Calculated properties

HSE06 predicts that MgCd₂Zn₃S₆ in Cm has an average S-site bond length (4 nearest neighbors) of 2.435 angstrom.
SCAN+rVV10 predicts that Ba₃Lu₂O₆ in I4/mmm has an average electron effective mass of 1.14 m_e.
PET-MAD-S 1.6 (machine-learned potential) predicts that TiRh7 in Fm-3m (+3% biaxial strain in the (001) plane) has a lowest q = 0 optical phonon frequency ν_opt (minus sign if imaginary) of 79.28 cm-1.
WC gives AgAuSn2 in P4/mmm (on the lattice of AgInSn2) a D(E) averaged from about 0.2 eV below to about 0.2 eV above EF of 0.467 states/eV per atom.
PBEsol predicts that Ba₄SbAs in Cmcm has an E_f of -0.9 eV/atom.
r²SCAN predicts that tetragonal YSi₂ (+0.5% biaxial strain in the (001) plane) has a D(E) averaged from about 0.2 eV below to about 0.2 eV above EF of 0.416 states/eV per atom, a total energy per atom referenced to zero strain of 0.255 meV atom⁻¹ and an average of the two in-plane principal stresses (tension taken as positive) of 0.438 GPa.
HSE06+D3(BJ) gives MgSnO₃ in P2₁/m (+1.5% biaxial strain in the (001) plane) a cell volume per atom of 14 Å3/atom.
rSCAN predicts that AlIn₂As₃ in P6₃22 has a cell volume per atom of 22 Å3/atom.
PBE0-1/3+SOC predicts that BiTeF in P6₃mc (+2% biaxial strain in the (0001) plane, other dimensions held) has a theoretical band gap Eg of 2.1 eV.
HISS predicts that TaNb₅AsSb₅ in Imm2 has a theoretical band gap Eg of 0.0 eV.
PBEsol gives AgY2AsTe2 in I-4m2 an E_f of -0.8 eV/atom.
MACE-MPA-0 (machine-learned potential) gives LaNbAl₄ in F4̄3m an E_f of -0.3 eV/atom.